First-principles data

Crystal	Space group	Case	Functional	Distance from F to Zr (the nearest Zr) [Å]	Stretching force constant between F and Zr (the nearest Zr) [eV/Å²]	Distance from F to Zr (the 2nd nearest Zr) [Å]	Stretching force constant between F and Zr (the 2nd nearest Zr) [eV/Å²]	Distance from F to Zr (the 3rd nearest Zr) [Å]	Stretching force constant between F and Zr (the 3rd nearest Zr) [eV/Å²]
monoclinic ZrO2	P21/c	F on O's site, threefold O site, charge +1	HSE06	2.15	3.9	2.20	2.3	2.31	1.0